First-principles data

With transition-state theory on optB88-vdW//r2SCAN+rVV10 (no better than guessing on published processes), we obtain for the initial uptake of MoO2Cl2 after the inhibitor aniline (100 Pa; a layer with a one-molecule gap in each cell wherever it stays) on bare Mo(110) versus dried amorphous SiO2, with strained, exposed Si and 1.4 free OH per nm² (precursor partial pressure 10 Pa) (remark: r2SCAN+rVV10 missed its lab check on sticking probabilities; first steps on ideal surfaces, not a film's selectivity; one patch of a glass that a learned potential made; the slab has a lower form; this approach missed its lab check on selectivity; uptake on Mo(110) may be too high; uptake on dried SiO2 is rough) a log10 of the uptake rate on Mo(110) over that on dried SiO2 (250 °C) of 0.5.